1. Fe3PtSeTe3 in P3m1: PBEsol (remark: doubtful) crystallographic density D$_{x}$ 9.678 g/cc, mean nearest-neighbour distance 2.541 Å, cell length a 3.995 Å, ⟨d$_{NN}$⟩ (Fe site, 8-fold coordination) 2.590 Å
2. zinc-blende gallium mononitride, under 10 GPa: HSE06 calculated smallest direct gap 3.406 eV [measured: GaN (zincblende, F-43m) at ambient pressure: band gap = 3.3 eV (direct)]
3. rhombohedral Sb in R-3m: LDA crystallographic density D$_{x}$ 6.978 g/cc, mean nearest-neighbour distance 2.899 Å, cell length a 4.283 Å, c-axis length 10.94 Å, ⟨d$_{NN}$⟩ (Sb site, 6-fold coordination) 3.083 Å [measured: density = 6.68 g/cm³ (alpha (grey), rhombohedral, 298 K), a = 4.31 Å (trigonal)]
4. CdFe2SiO6 in P-3m1: PET-OMat-S (machine-learned potential) frequency of the lowest Γ-point optical mode (negative values denote imaginary frequencies) -215.2 cm-1